Simulation summary

[SevenNet-0+D3(BJ) (machine-learned potential)] ordered Ga0.5Al0.5Sb0.5As0.5 (Cm): shear modulus (Hill average) = 19.86 GPa, Young's modulus (Hill average) = 53.40 GPa, highest zone-centre vibration of the computed cell = 306.7 cm⁻¹, energy of mixing from GaAlSb2 and GaAlAs2 in the Cm structure = 1.892 meV/atom
[WC] KLiSnN2 (P-4m2): shear modulus (Hill average) = 20.75 GPa, Young's modulus (Hill average) = 55.57 GPa, elastic constant C11 = 132.3 GPa, elastic constant C12 = 35.88 GPa
[GFN1-xTB (tight binding)] ordered Al0.75Ga0.25Sb0.25As0.75 (R3m): shear modulus (Hill average) = 24.76 GPa, Young's modulus (Hill average) = 64.65 GPa, highest zone-centre vibration of the computed cell = 344.4 cm⁻¹, energy of mixing from Al4SbAs3 and Ga4SbAs3 in the P-43m structure = -22.07 meV/atom, Poisson's ratio (Hill average) = 0.306, Vickers hardness (empirical estimate) = 3.738 GPa
[DFT-PBEsol] ordered Mg0.75Cd0.125Zn0.125O (P2/m): shear modulus (Hill average) = 93.82 GPa, Young's modulus (Hill average) = 235.4 GPa, Poisson's ratio (Hill average) = 0.254
[PET-MAD-S 1.6 (machine-learned potential)] Ga4Sb3Bi (Pmm2): shear modulus (Hill average) = 27.52 GPa, Young's modulus (Hill average) = 68.73 GPa, Poisson's ratio (Hill average) = 0.249, longitudinal speed of sound in a polycrystal = 3.714 km/s, transverse speed of sound in a polycrystal = 2.148 km/s, elastic Debye temperature = 229.3 K
[DFT-PBE] In2PN (P-4m2): shear modulus (Hill average) = 35.79 GPa, Young's modulus (Hill average) = 93.64 GPa, energy of mixing from InP and InN in the F-43m structure = 143.2 meV/atom, Poisson's ratio (Hill average) = 0.308, longitudinal speed of sound in a polycrystal = 4.856 km/s, transverse speed of sound in a polycrystal = 2.557 km/s
[PET-OMat-S (machine-learned potential)] Zr2VN3 (P-3m1): shear modulus (Hill average) = 125.3 GPa, Young's modulus (Hill average) = 319.2 GPa, elastic constant C11 = 378.5 GPa, elastic constant C12 = 143.6 GPa, elastic constant C13 = 174.3 GPa, elastic constant C33 = 380.4 GPa
[rigid-ion Morse (force field)] CoNiZr2O6 (R3): shear modulus (Hill average) = 59.65 GPa, Young's modulus (Hill average) = 158.3 GPa, elastic constant C11 = 284.8 GPa, elastic constant C12 = 122.2 GPa, elastic constant C13 = 90.88 GPa, elastic constant C33 = 214.7 GPa
[MACE-MPA-0 (machine-learned potential)] CuAu-ordered Ga2AsP (P-4m2): shear modulus (Hill average) = 41.65 GPa, Young's modulus (Hill average) = 105.7 GPa, energy of mixing from GaAs and GaP in the F-43m structure = 4.710 meV/atom, Poisson's ratio (Hill average) = 0.269, longitudinal speed of sound in a polycrystal = 5.357 km/s, transverse speed of sound in a polycrystal = 3.013 km/s
[EAM (force field)] Fe3Cu (Pm-3m): shear modulus (Hill average) = 32.88 GPa, Young's modulus (Hill average) = 89.80 GPa, highest zone-centre vibration of the computed cell = 264.8 cm⁻¹, energy of mixing from Fe and Cu in the Fm-3m structure = 6.666 meV/atom, Poisson's ratio (Hill average) = 0.366, longitudinal speed of sound in a polycrystal = 4.407 km/s
[MACE-MPA-0 (machine-learned potential)] ScGaAlN3 (P3m1): shear modulus (Hill average) = 68.04 GPa, Young's modulus (Hill average) = 178.8 GPa, elastic constant C11 = 280.6 GPa, elastic constant C12 = 110.5 GPa, elastic constant C13 = 101.8 GPa, elastic constant C33 = 253.9 GPa
[MACE-MPA-0 (machine-learned potential)] Eu4Se3S (Pm-3m): shear modulus (Hill average) = 30.87 GPa, Young's modulus (Hill average) = 75.59 GPa, highest zone-centre vibration of the computed cell = 164.7 cm⁻¹, energy of mixing from EuS and EuSe in the Fm-3m structure = 18.32 meV/atom, Poisson's ratio (Hill average) = 0.224, longitudinal speed of sound in a polycrystal = 3.647 km/s